At the r2SCAN+rVV10 level, AgSb₂ in P2₁/c shows a calculated energy gap of 0.52 eV.
At the DFT (r2SCAN) level, Y₂ScZnC in P4/mmm shows an electric field gradient (EFG) Vzz at zinc nuclei of 5.01 ×10²¹ V/m², a zinc electric field gradient (EFG) asymmetry parameter of 0.00, a Zn NQCC (absolute value) of 14.8 MHz, a highest Zn NQR frequency of 4.43 MHz, an electric field gradient (EFG) Vzz at carbon nuclei of -0.86 ×10²¹ V/m² and a carbon electric field gradient (EFG) asymmetry parameter of 0.00.
At the DFT (r2SCAN) level, the Mössbauer hyperfine parameters of 193Ir in IrPt₃B₂ in C2/m shows an Ir Mössbauer isomer shift with respect to iridium metal of -0.04 mm/s.
According to r2SCAN+U, Ag₂BiCuF₈ in P1̄ has a size of the spin moment per silver atom with spin-orbit interaction included of 0.31 μ_B and a size of the spin moment per copper atom with spin-orbit interaction included of 0.77 μ_B.